PET-OMAD-S (machine-learned potential) run on Hf2TaNbC4 in P4mm finished: energy relative to the P4/mmm order = 9.210 meV/atom
DFT-HSE06 run on Rb4HCl3 in Imma, no. 74 (remark: doubtful: it includes the strain energy of another functional's geometry) finished: energy relative to the P4/mmm order = -1.674 meV/atom
DFT-PBE run on Sc2GaAlN4 in Imm2 (remark: doubtful: it includes the strain energy of another functional's geometry) finished: energy relative to the P4/mmm order = -21.97 meV/atom
DFT-r2SCAN run on CoNi3Si8 in I4/mmm, no. 139 finished: energy relative to the P4/mmm order = -5.548 meV/atom
PW91 run on ZrTi3N4 in I4/mmm, no. 139 (remark: doubtful: it includes the strain energy of another functional's geometry) finished: energy relative to the P4/mmm order = 5.696 meV/atom
DFT (LDA) run on ScAlN2 in R-3m, no. 166 finished: energy relative to the P4/mmm order = -106.6 meV/atom
DFT (LDA) run on TiNbN2 in Fd-3m, no. 227 (remark: doubtful: it includes the strain energy of another functional's geometry) finished: energy relative to the P4/mmm order = -14.63 meV/atom
DFT (LDA) run on Hf2RuNi in Immm, no. 71 (remark: doubtful: it includes the strain energy of another functional's geometry) finished: energy relative to the P4/mmm order = 19.16 meV/atom
DFT-PBEsol run on CsSnI2Br in Imma, no. 74, ordered Imma structure finished: energy relative to the P4/mmm order = 2.351 meV/atom